r2SCAN on r2SCAN+rVV10 geometries gives a C atom (bonded to 3 H and N; one of 6 alike) of intact adsorbed HfCp(NMe2)3 on Ir(111) (clean surface) (adsorption density 0.98 nm⁻²) a ground-state Bader charge of C of 0.29 e, a Bader atomic charge q(C) in the core-hole final state, hole charge counted of -0.80 e and a gain in QTAIM electron population of the adsorbate due to the core hole (exaggerates the charge transfer) of 0.58.